gaseous Ru(CH3N(CH3)NH)F4 | r2SCAN-D4//ωB97X-D3(BJ) (remark: the quartet is spin-contaminated, so the true gap may be twice this; spin-contaminated; a ground state's spin is unsure) | energy of the quartet relative to the doublet -8.1 kJ/mol